| Crystal | Space group | System | Method | Remark | Average band velocity magnitude at E$_{F}$ [10⁵ m/s] |
|---|---|---|---|---|---|
| rhombohedral GaCoBa$_{2}$ | R3m | on the lattice of Ba2PtGa | HSE06 | doubtful | 2.581 |